Simulation summary

With rev-vdW-DF2, we obtain for the band of the bend of OH bonded to Si (mixed with the Si-O stretch of OH bonded to Si; bend of OH bonded to B; the highest in wavenumber of 3 such; 2 modes per cell) at the reacting site before the step B-O-H* + HfCl4 → B-O-HfCl3* + HCl (earlier: BCl3 binds at O-H and loses Cl as HCl, then H2O replaces the grafted group's Cl with OH, releasing HCl (twice)) on (101)-oriented alpha-cristobalite SiO2 with 4.9 Q3 Si-OH surface sites per nm² (cell area 1.6 nm²) (remark: not checked against measurements) an infrared intensity (per cell, field normal to the surface) of 42 km/mol.